First-principles data

* HfTiMoS<sub>6</sub> (R3): rVV10 theoretical band gap 0.00 eV
* NbVN<sub>2</sub> (Pmm2), uniaxially strained by +1.5% along [010]: DFT-PBEsol theoretical band gap 0.00 eV
* MgCd<sub>2</sub>SSe<sub>2</sub> (Imm2): BEEF-vdW theoretical band gap 1.17 eV
* SnSi4 (I41/amd), on the lattice of GeSi4: DFT-HSE06 theoretical band gap 0.54 eV
* chalcopyrite AgInSe2 (I-42d): DFT-HSE06 theoretical band gap 0.99 eV; vs experiment: band gap = 1.24 eV (chalcopyrite, direct)
* Sr<sub>2</sub>Pt<sub>3</sub>LiBi<sub>4</sub> (P-4m2): DFT-PBEsol theoretical band gap 0.00 eV
* Hf<sub>2</sub>PdN (Cmcm), uniaxially strained by +1% along [100]: DFT-HSE06 theoretical band gap 0.00 eV
* ordered Hf<sub>0.5</sub>Ti<sub>0.5</sub>Au (C2/m), uniaxially strained by +1.2% along [100]: DFT-HSE06 theoretical band gap 0.00 eV